According to GGA-PBEsol, a (100) thin film of rubidium sodium manganese fluoride (Rb2NaMnF6) (~12 Å thick, outermost F replaced by Cl) has a max. atomic spin moment ms of 3.411 Bohr magnetons.

According to HSE, a Te_As center in calcium manganese arsenide (CaMn2As2) in P-3m1 (substitution level 1/12) (remark: doubtful) has a max. atomic spin moment ms of 4.373 Bohr magnetons.